Calculations on samarium monoaluminate in Pnma with r2SCAN0 yield a static ε_r of 18.1. As measured, it has a static permittivity of 19.